Q: What does hybrid DFT (HSE06) give for cubic EuF6Pu [Fm-3m, cubic]?
A: The calculated band gap is 0.18 eV.